Crystal & Space group & Theory & Formation energy [eV atom⁻¹] & lab value \\
\hline
Sr(BrO3)2·H2O & No. 15 & r2SCAN & -0.81 & formation enthalpy -1014 kJ/mol for Sr(BrO3)2(H2O) (monoclinic) \\
YRu2P2 & I4/mmm & r2SCAN & -1.13 & - \\
Sr2ScAsS2 & No. 139 & HSE06 & -1.92 & - \\
Li2Te & P4/nmm & r2SCAN+rVV10 & -1.12 & Li2Te (Fm-3m): formation enthalpy -1.23 eV/atom (298 K) \\
BaB2S4 & P4/nbm & r2SCAN+rVV10 & -1.13 & - \\
AgGa(SeO3)2 & No. 164 & r2SCAN & -0.98 & - \\
Cu2SiSe3 & No. 9 & HSE06 & -0.43 & - \\
scandium chromium boride ScCrB4 & No. 65 & PBE & -0.70 & - \\